{"formula": "the Σ3 (111)[1-10] symmetric tilt grain boundary in CsCl-type IrAl", "xc": "PBEsol + SOC + Landauer transport", "remark": "the same calculation in r2SCAN missed its lab check on pure metals' clean boundaries; may not be converged", "specific resistance [fΩ m²]": 10.4, "mean electron reflection probability [%]": 76.2, "ballistic Landauer conductance per unit area [×10¹⁵ S/m²]": 0.07325}
{"formula": "a 4-layer stack of MoS2 in AbA BcB AbA BaB stacking", "case": "sites lettered from the bottom, anions in capitals", "xc": "HSE06 on r2SCAN+rVV10 geometries", "remark": "not checked against measurements", "E_v(Γ) vs. top-surface vacuum level [eV]": -5.756, "layer-projected weight of the valence band maximum (VBM) on layer 1 from the bottom [%]": 12, "layer-projected weight of the valence band maximum (VBM) on layer 2 from the bottom [%]": 47, "layer-projected weight of the valence band maximum (VBM) on layer 3 from the bottom [%]": 34, "layer-projected weight of the valence band maximum (VBM) on layer 4 from the bottom [%]": 6, "CBM energy at the K point referenced to the top-surface vacuum level [eV]": -4.216}
{"formula": "amorphous InGaZnO4 of low density (5.53 g/cm³)", "case": "Zn atom (neighbours O at 1.86, 1.88 and 1.89 Å; nearest metal Ga at 2.94 Å; 3.48 Å from the defect) at interstitial H (charge +1; as a hydroxyl; nearest metals Ga at 2.4 Å, In at 2.7 Å, Ga at 2.8 Å, Zn at 2.9 Å and In at 3.5 Å)", "xc": "r2SCAN ΔSCF", "remark": "not checked against measurements; a learned potential made the glass; without the cell's charged background, about 0.2 eV higher per unit of positive charge", "Zn 2p XPS binding energy shift vs. the mean over Zn atoms in the defect-free film [eV]": 0.46}
{"formula": "gallium zinc oxide (amorphous, 5 Ga per 1 Zn)", "case": "Ga atom (with a share of the trapped electrons; neighbours O at 1.83, 1.93 and 1.94 Å; nearest metal Ga at 2.58 Å; 1.51 Å from the defect) at an O vacancy (charge 0; the missing O was bonded to 3 Ga; nearest metals Ga at 1.4 Å, Ga at 1.5 Å, Ga at 2.1 Å, Ga at 3.2 Å and Ga at 3.3 Å)", "xc": "LAK on r2SCAN geometries", "remark": "such values missed their lab check; a learned potential made the glass", "gallium-71 quadrupolar coupling C_Q [MHz]": -23.5, "asymmetry parameter of the nuclear quadrupole interaction": 0.46}
{"formula": "amorphous SiO2 with 1.4 free OH per nm²", "case": "recoil ejection of OH from the surface, kick along the outward normal to the group OH as a whole, which has 1 O-Si bond to the surface and whose O lies 0.11 Å below the highest atom, 1.45 nm² cell at 0 K, one trajectory after a recoil of 8.042 eV", "xc": "r2SCAN molecular dynamics", "remark": "a learned potential made the glass", "force on the OH group directed back towards the surface at 5.78 fs [eV/Å]": 3.86, "force on the OH group directed back towards the surface at 12.34 fs [eV/Å]": 3.97, "force on the OH group directed back towards the surface at 20.22 fs [eV/Å]": 3.36, "force on the OH group directed back towards the surface at 29.21 fs [eV/Å]": 2.15, "force on the OH group directed back towards the surface at 44.21 fs [eV/Å]": 1.14, "force on the OH group directed back towards the surface at 65.21 fs [eV/Å]": 0.56}
{"formula": "gaseous Sc(acac)3", "case": "acac: acetylacetonato", "xc": "PBE0-D3(BJ)", "d(Sc-O), centre to ligand [angstrom]": 2.088, "IAO partial charge of the central Sc atom [e]": 1.48, "QTAIM charge on the central Sc [e]": 2.22}
{"formula": "a shorted capacitor of polar (Pca21) Hf0.5Zr0.5O2 (001) between Ti-ended TiN(111) electrodes", "case": "8 cation planes thick, ordered alloy, rock-salt TiN strained to fit the film, abrupt single-domain model, polarization counted from cubic fluorite, with 1/2 O added for each outermost cation at its top interface, polarized toward the top interface, planes counted from the interface that the polarization points away from", "xc": "r2SCAN+rVV10", "remark": "not checked against measurements", "layer-averaged cation Bader charge (cation layer 7) [e]": 2.60, "layer-averaged cation Bader charge (cation layer 8) [e]": 2.22}
{"formula": "gas-phase reaction Zn(OtBu)2 + H2S → Zn(OtBu)(SH) + tBuOH", "xc": "PBE0-D3(BJ)", "remark": "not checked against measurements", "ΔH_298K for the reaction [kJ mol⁻¹]": -60.7, "reaction entropy at 298 K and 1 bar [J/(mol K)]": 33}
{"formula": "near-interface regular Hf–O bond, a-HfO2 on a-InGaZn4O7", "case": "0.9 Å into the amorphous HfO2 from interface 1, total charge 0, reaction: Hf-O + H2 → Hf-H + H-O", "xc": "DFT-r2SCAN", "remark": "one path at one site in one model; the reactants have a lower arrangement; not checked against measurements", "initial-state energy relative to the isolated neutral site and gas-phase H2 [eV]": 1.05}
{"formula": "otherwise clean Si0.5Ge0.5(001)-2×1", "case": "reaction Cl* + H* → HCl(g) (recombinative desorption) at neighbouring atoms of two dimers in one row (Si-Cl and Si-H), 2.46 nm² cell", "xc": "rev-vdW-DF2//r2SCAN+rVV10", "remark": "not checked against measurements; one random arrangement of the alloy", "ΔE_rxn (separated products) [eV]": 2.41}
{"formula": "AlN(10-10), with one NH2 on each top Al and one H on each top N", "case": "reaction N-H* + MgCp2 → N-Mg(C5H5)* + CpH (first ligand exchange), 0.93 nm² cell", "xc": "r2SCAN+rVV10", "ZPE(TS) − ZPE(adsorbed state) [eV]": -0.11, "ZPE(TS) − ZPE(separated reactants) [eV]": -0.08, "ZPE shift of the initial-state adsorption energy (before reaction) [eV]": 0.04, "ZPE contribution to the overall reaction energy, with reactants and products both at infinite separation [eV]": -0.03}
{"formula": "bare Ru(0001)", "case": "tricarbonyl(cycloheptatriene)molybdenum adsorbed, 1.01 nm² cell", "xc": "r2SCAN+rVV10", "remark": "the adsorbed molecule has a nearly broken bond", "Δμ per cell on adsorption (positive for positive end outward) [e Å]": 0.39, "adsorption-induced change in work function, ΔW [eV]": -0.74, "zero-point energy (ZPE) contribution to the adsorption energy [eV]": -0.19, "ΔS_ads^harm at 250 °C, 1 bar [J/(mol K)]": -237}